When BaMgPF (space group P4/nmm, tetragonal) is calculated with LDA, the volume per atom is 21 Å³ per atom. We ran r2SCAN on SnCdS₂ (space group P3̄m1, trigonal) (remark: without LO-TO splitting) and found that its maximum zone-center phonon frequency (no LO-TO splitting) is 244 cm-1. When ZrTaSi₂O₇ (space group C2, monoclinic) is calculated with CHGNet 0.3.0 (machine-learned potential) (remark: without LO-TO splitting), the maximum zone-center phonon frequency (no LO-TO splitting) is 1014 cm-1. When ordered InP₀.₅Sb₀.₅ (space group Cm, monoclinic) is calculated with HSE06, the computed energy gap is 0.5 eV. When MgGaAlSeS₂Te (space group P1, triclinic) is calculated with N12, the volume per atom is 25 Å³ per atom. When Hf₂TiCoV₄Ge₄ (space group Amm2, orthorhombic) is calculated with SCAN+rVV10, the computed energy gap is 0.0 eV. When ordered Sn₀.₃₇₅Si₀.₁₂₅Ge₀.₅ (space group Amm2, orthorhombic) is calculated with PET-MAD-S 1.6 (machine-learned potential), the volume per atom is 27 Å³ per atom. When NaLi₂BN₂ (space group I4/mmm, tetragonal) is calculated with HLE17, the computed energy gap is 3.2 eV. When Hf₂O (space group P3̄m1, trigonal) is calculated with revTPSS, the volume per atom is 15 Å³ per atom. When GeSb₂Se₂Te₂ (space group R3̄m, rhombohedral) (+2% biaxial (101̄0) strain at constant perpendicular cell length) is calculated with HSE06, the density of states N(E) averaged over approximately E_F ± 0.2 eV is 0.025 states/eV per atom, the energy relative to the unstrained structure is 6.603 meV/atom and the mean in-plane stress (negative in compression) is 1.948 GPa. We ran PBEsol on LiFeCl4 (space group Cmmm) (remark: doubtful: it relaxed to a cell whose proportions differ from the given one's by over 8%) and found that its highest zone-center phonon frequency of the computed cell is 345.1 cm-1 and its largest local magnetic moment (spin contribution) is 3.709 Bohr magnetons. When Rb₂NaZnF₆ (space group I4/mmm, tetragonal) (constrained to the K₂NaZnF₆ lattice) is calculated with HSE06, the lowest zone-centre optic mode frequency (negative when imaginary) is -434.1 cm-1. When KSnAlF₆ (space group P1, triclinic) is calculated with PET-MAD-S 1.6+D3(BJ) (machine-learned potential) (remark: doubtful), the lowest zone-centre optic mode frequency (negative when imaginary) is 37.12 cm-1. We ran r²SCAN+rVV10 on h-boron nitride (shear strain of +1.5% between the [0001] and [11̄00] directions) and found that its mean distance to the closest neighbouring atom is 1.444 Å, its shortest N–X distance (X in the first shell) is 1.444 Å and its largest N–ligand distance in the first coordination shell is 1.444 Å. When HfNb₃P₄ (space group Pm3̄m, cubic) is calculated with r²SCAN-L, the volume per atom is 17 Å³ per atom. We ran PBEsol+SOC on LaYGaZn (space group F4̄3m, cubic) (constrained to the LaYGaAl lattice) and found that its density of states N(E) averaged over approximately E_F ± 0.2 eV is 0.901 states/eV per atom and its average v_F is 2.627 10⁵ m/s.